Computed values

Crystal & Symmetry & Case & Functional & Result \\
\hline
rhombohedral V3N2 & R-3c & at the lattice parameters of Nb3N2 & DFT (r2SCAN) & nearest-neighbor distance averaged over all atoms 2.148 Å; mean distance between the vanadium site and the 4 closest atoms 2.166 Å \\
trigonal Hg3STe2 & P3m1 & - & DFT-PBEsol & calculated bandgap 0.00 eV \\